DFT results

Crystal; Functional; Remark; Result
Pm-3m ErMg(100) on P-43m Cu3NbSe4(100); r2SCAN+rVV10; this method failed a lab check: work of separation; ideal work of separation 2.17 J/m^2
hexagonal ZrNi3(10-11)/cubic BAs(110); r2SCAN+rVV10; this method failed a lab check: work of separation; ideal work of separation 3.57 J/m^2
R-3m Cs2O(0001) on I41/a BaWO4(112); r2SCAN+rVV10; -; "ideal work of separation 0.31 J/m^2; shortest film–substrate distance 3.11 Å; interface dipole -0.70 eV"
cubic InSb(110)/cubic BAs(110); r2SCAN+rVV10; -; "ideal work of separation 0.98 J/m^2; shortest film–substrate distance 2.34 Å; interface dipole -0.67 eV"
X1-La2SiO5(010)/cubic Li2AgSb(110); r2SCAN+rVV10; -; "ideal work of separation 1.15 J/m^2; shortest film–substrate distance 1.90 Å; interface dipole -1.92 eV"
tetragonal TaO2(100)/cubic VH2(111); r2SCAN+rVV10; -; "ideal work of separation 1.78 J/m^2; shortest film–substrate distance 1.83 Å; ΔΦ (film relative to the substrate) -0.35 eV"
hexagonal La(0001)/bcc Cr(111); r2SCAN+rVV10; -; "ideal work of separation 3.05 J/m^2; shortest film–substrate distance 2.69 Å; ΔΦ (film relative to the substrate) -0.35 eV"
orthorhombic AlInN2(010) [wurtzite (10-10)]/tetragonal CaO2(001); r2SCAN+rVV10; -; "ideal work of separation 1.00 J/m^2; shortest film–substrate distance 2.36 Å; interface dipole 0.95 eV"
cubic GaSb(110)/spinel ZnRh2O4(110); r2SCAN+rVV10; -; "ideal work of separation 2.13 J/m^2; shortest film–substrate distance 1.87 Å; interface dipole -0.99 eV"
CuZn(110)/polar orthorhombic hafnia-structured HfO2(110) interface; r2SCAN+rVV10; this method failed a lab check: a work of adhesion's change between two substrates; "ideal work of separation 1.33 J/m^2; min(W_sep, 2γ_metal) 1.33 J/m^2; Young's contact angle 100 deg"
fluorite-type NiSi2(111)/orthorhombic BaZnOS(001); r2SCAN+rVV10; this method failed a lab check: work of separation; ideal work of separation 0.77 J/m^2
pyrite-type CuS2(100)/monoclinic Ir4Si5(001); r2SCAN+rVV10; -; "ideal work of separation 1.75 J/m^2; shortest film–substrate distance 2.17 Å; ΔΦ (film relative to the substrate) 0.63 eV"
monoclinic HfZrO4(001) [ferroelectric hafnia (100)]/monoclinic LuNbO4(010); r2SCAN+rVV10; -; "ideal work of separation 2.35 J/m^2; shortest film–substrate distance 2.25 Å; interface dipole 0.23 eV"
Ir(111) on BN(110) (zinc blende structure); r2SCAN+rVV10; this method failed its lab check; "ideal work of separation 2.04 J/m^2; min(W_sep, 2γ_metal) 2.04 J/m^2; Young's contact angle 107 deg"
Pnma PtSi(100) on Fm-3m ZrO2(111); r2SCAN+rVV10; this method failed a lab check: work of separation; ideal work of separation 1.90 J/m^2
perovskite SrBiO3(010)/cubic GeTe(110); r2SCAN+rVV10; -; "ideal work of separation 1.47 J/m^2; shortest film–substrate distance 1.75 Å; interface dipole -0.18 eV"
hexagonal InGaO3(0001)/GaSe(0001) [P6_3/mmc]; r2SCAN+rVV10; -; "ideal work of separation 0.27 J/m^2; shortest film–substrate distance 3.17 Å; interface dipole -0.78 eV"
cubic HfRu(110)/cubic La2Hf2O7(110); r2SCAN+rVV10; this method failed a lab check: work of separation; ideal work of separation 1.23 J/m^2
tetragonal Bi2O2Se(112)/tetragonal BaO2(110); r2SCAN+rVV10; -; "ideal work of separation 0.62 J/m^2; shortest film–substrate distance 2.44 Å; interface dipole 1.30 eV"
CuZn(110)/Ta-ended TaB2(0001) interface; r2SCAN+rVV10; -; "ideal work of separation 4.09 J/m^2; min(W_sep, 2γ_metal) 3.23 J/m^2; Young's contact angle 0 deg; film–substrate separation 2.15 Å"
orthorhombic V2B3(010)/hexagonal AlN(10-10); r2SCAN+rVV10; this method failed a lab check: work of separation; ideal work of separation 2.79 J/m^2
P63/mmc LiO(10-10) on Fm-3m PbS(100); r2SCAN+rVV10; -; "ideal work of separation 0.30 J/m^2; shortest film–substrate distance 2.51 Å; interface dipole -0.38 eV"
orthorhombic Co2Si(100)/cubic TaC(100); r2SCAN+rVV10; -; "ideal work of separation 4.33 J/m^2; shortest film–substrate distance 1.83 Å; ΔΦ (film relative to the substrate) 0.49 eV"
P6/mmm YGa2(11-20) on Fm-3m Ag(110); r2SCAN+rVV10; -; "ideal work of separation 2.00 J/m^2; shortest film–substrate distance 2.53 Å; ΔΦ (film relative to the substrate) 0.20 eV"
monoclinic AlNbO4(001)/orthorhombic Ta3N5(023); r2SCAN+rVV10; -; "ideal work of separation 1.94 J/m^2; shortest film–substrate distance 1.99 Å; interface dipole -0.14 eV"
δ-NbN(100)/cubic YSb(100); r2SCAN+rVV10; -; "ideal work of separation 1.31 J/m^2; shortest film–substrate distance 2.51 Å; ΔΦ (film relative to the substrate) -0.84 eV"
MAX-phase Zr2InN(0001)/trigonal Ho2O2Se(0001); r2SCAN+rVV10; this method failed a lab check: work of separation; ideal work of separation 1.68 J/m^2
β-Ta2N(0001)/tetragonal CuBSe2(103); r2SCAN+rVV10; this method failed a lab check: work of separation; ideal work of separation 2.94 J/m^2
Pnma NiGe(001) on Pbcn Mo2C(010); r2SCAN+rVV10; -; "ideal work of separation 3.33 J/m^2; shortest film–substrate distance 1.96 Å; ΔΦ (film relative to the substrate) 0.09 eV"
I-42d ZnSnSb2(110) on P-4m2 CdZnTe2(100) [zincblende (110)]; r2SCAN+rVV10; -; "work of separation W_sep 0.99 J/m^2; shortest cross-interface distance d_min 2.59 Å; interface dipole -0.05 eV"
hexagonal WN(10-12)/η′-Cu6Sn5(110); r2SCAN+rVV10; -; "ideal work of separation 3.06 J/m^2; shortest film–substrate distance 2.13 Å; ΔΦ (film relative to the substrate) -0.05 eV"
I4/mmm Nd2O2Te(102) on P-3m1 Sm2O2S(01-11); r2SCAN+rVV10; -; "ideal work of separation 0.90 J/m^2; shortest film–substrate distance 2.38 Å; interface dipole -0.26 eV"